Computed values

| Formula | Case | Method | Remark | Excess energy over bulk wurtzite (space group P63mc) and isolated H2O at 0 K [meV per cation] | Parent bulk energy referenced to wurtzite (P63mc) [meV per cation] |
|---|---|---|---|---|---|
| (110)-cut slab of B1-ZnO (Fm-3m) with 10 cationic layers and vacuum on both sides | 2×2 cell, with 5 H2O taken up on each face per 51 Å² cell | r²SCAN+rVV10 | not checked against measurements | 74.7 | 148.0 |